First-principles data

Calculations on ZrHf5C6 [C2/m] (on the lattice of ZrTa5C6) with PW91 yield an electronic density of states near the Fermi level (within about 0.4 eV) of 0.140 states/eV per atom.
With PBE+U, we obtain for VIr₂RuO₈ [Cmm2] a calculated E_gap of 0.00 eV.